Simulation summary

Cr2Se3 (space group C2/m); r2SCAN; formation energy per atom: -0.8 eV per atom; vs observed: Cr2Se3 (phase not stated): formation enthalpy -268 kJ/mol (derived from transport rate data, chemical transport rates)
CoNi₃ (space group Pmm2, no. 25); r2SCAN; formation energy per atom: 0.0 eV per atom
Nd₂RhSi₃ (space group P6/mmm, no. 191); r2SCAN; formation energy per atom: -1.0 eV per atom
NpIr₂P₂ (space group P4/nmm, no. 129); r2SCAN; formation energy per atom: -1.0 eV per atom
Ba₂BiCu₂S₅ (space group C2/m, no. 12); r2SCAN; formation energy per atom: -1.2 eV per atom
RbRhF₄ (space group C2/c, no. 15); r2SCAN; formation energy per atom: -2.3 eV per atom
Cs₂IrCl₄F₂ (space group C2/m, no. 12); r2SCAN+rVV10; formation energy per atom: -1.8 eV per atom
PdAgAu₆ (space group Amm2, no. 38); r2SCAN; formation energy per atom: -0.1 eV per atom
Ce₆Ru₂Hg (space group C2/m, no. 12); r2SCAN; formation energy per atom: -0.4 eV per atom
CaMgGa₂ (space group Pnma, no. 62); r2SCAN; formation energy per atom: -0.4 eV per atom
K₂Cu(SO₄)Cl₂ (space group Pnma, no. 62); r2SCAN; formation energy per atom: -1.7 eV per atom
Pd₂Pt₃Ag (space group P4/mmm, no. 123); r2SCAN; formation energy per atom: 0.0 eV per atom
BaPt₆B₂ (space group P6/mmm, no. 191); r2SCAN; formation energy per atom: -0.6 eV per atom
Ti₃InAl₂ (space group P4/mmm, no. 123); r2SCAN; formation energy per atom: -0.4 eV per atom
CrMn3 (space group P4/mmm); r2SCAN; formation energy per atom: 0.0 eV per atom
YSc₂Ga₂ (space group P4/mbm, no. 127); r2SCAN; formation energy per atom: -0.5 eV per atom
Sr₆ZnGa₃ (space group P2₁/m, no. 11); r2SCAN; formation energy per atom: -0.3 eV per atom
C₁₂H₁₁Cl₂HgNOS (space group P-1, no. 2); r2SCAN+rVV10; formation energy per atom: -0.1 eV per atom
Sr₃Rh₄Ga₄ (space group I-43m, no. 217); r2SCAN; formation energy per atom: -0.7 eV per atom
PrMg₂Ni₉ (space group R-3m, no. 166); r2SCAN; formation energy per atom: -0.2 eV per atom
Sr₂NiRh₂ (space group Cmce, no. 64); r2SCAN; formation energy per atom: -0.2 eV per atom
YAgSn (space group P-62m, no. 189); r2SCAN; formation energy per atom: -0.6 eV per atom
NaCaUCl₆ (space group P-31c, no. 163); r2SCAN+U; formation energy per atom: -2.4 eV per atom
Ti₂RuRh (space group P4/mmm, no. 123); r2SCAN; formation energy per atom: -0.8 eV per atom